Calculations on neutral Si_{Co} in FeCoHfSi2 [I-4m2] (cell size N_atoms = 25) with r2SCAN+rVV10 yield a near-Fermi-level density of states (DOS, window half-width ≈ 0.4 eV) of 0.468 states/eV per atom. Calculations on RuSnPb [Ima2] with OFR2 yield a near-Fermi-level density of states (DOS, window half-width ≈ 0.4 eV) of 0.746 states/eV per atom and an enthalpy of mixing ΔH_mix from the I4/mcm end members RuSn2 and RuPb2 of 17.39 meV/atom.